Calculated properties

crystal; space group; case; theory; remark; result
Ba2Ga3Sn intermetallic; Pmm2; -; r2SCAN+SOC; -; density of states within about 0.4 eV of the Fermi energy 0.419 states/eV per atom
Mg19Sn2In3 intermetallic; P1; close dopant pair; r²SCAN; doubtful; pair interaction energy E_int (negative values indicate attraction) 0.173 eV
Sr2Ti2Bi2OF2; I4/mmm; -; r²SCAN; -; mean atomic volume 20.3 Å3/atom
NaAgN2O4; Fdd2; (010) facet, thickness t = 8.3 Å; CHGNet 0.3.0 (machine-learned potential); -; surface energy 0.19 J/m^2